Computed values

Q: What does PBEsol give for MgCaLi2Br4Cl2 (P1)?
A: The volume is 24.0 Å³ per atom.

Q: What does PBEsol give for Ta3NbCr8 (P-4m2)?
A: The lowest optical phonon at the zone centre (negative if imaginary) is 110.1 cm⁻¹.

Q: What does SevenNet-0+D3(BJ) (machine-learned potential) give for LaTeCl (Pmmn)?
A: The highest zone-centre vibration of the computed cell is 189.5 cm⁻¹.

Q: What does r²SCAN+D3(BJ) give for PdWHf2 (Cmmm)?
A: The density of states within about 0.4 eV of the Fermi level is 0.648 states/eV per atom.

Task: estimate the r2SCAN result for GaAl4N5 (R3m) (remark: without LO-TO splitting).
Answer: highest zone-center phonon 867 cm⁻¹

Task: estimate the PET-MAD-S 1.6 (machine-learned potential) result for In2BP3 (I-4m2) (biaxially strained by -1% in the (001) plane).
Answer: volume 20.1 Å³ per atom

Task: estimate the rVV10 result for V4Se3S5 (Cm).
Answer: density of states within about 0.4 eV of the Fermi level 0.645 states/eV per atom, spin polarisation near the Fermi level 14.32 %, shear modulus (Hill average) 26.46 GPa, Young's modulus (Hill average) 65.40 GPa, largest spin moment on one atom 0.792 μB and Poisson's ratio (Hill average) 0.236

Task: estimate the PET-OMat-S (machine-learned potential) result for InCu (P6/mmm).
Answer: formation energy -0.01 eV per atom

Q: What does r²SCAN+D3(BJ) give for vulcanite CuTe (Pmmn) (remark: doubtful)?
A: The density of states within about 0.2 eV of the Fermi level is 0.330 states/eV per atom.

Q: What does r2SCAN give for MgGeP2O8 (C2/m)?
A: The mean distance from the Ge site to its 6 nearest neighbours is 1.890 Å.

Task: estimate the PBEsol result for Al2RbKS4 (Pm).
Answer: formation energy -1.28 eV per atom

Task: estimate the r2SCAN result for Sn2Pb3S4Se (R3m) (biaxially strained by +1.6% in the (0001) plane) (remark: doubtful).
Answer: mean distance to the nearest neighbour 2.967 Å